Calculated properties

Within r2SCAN+rVV10, a surface O atom (bonded to Ga, Zn and In, and to Mg of the adsorbate; 1.7 Å below the adsorbate-free surface's top heavy atom) beside intact adsorbed MgCp2 on bare amorphous InGaZnO4 (coverage 0.86 per nm²) (remark: one small patch, and a learned potential made the glass; partly dissociated, with a bond stretched by over 18%; at best metastable, as a reacted form is lower) is found to have an O-Ga bond distance of 1.89 Å, an O-Zn bond distance of 2.00 Å, an O-In bond distance of 2.40 Å and a bond length between surface O and adsorbate Mg of 1.99 Å.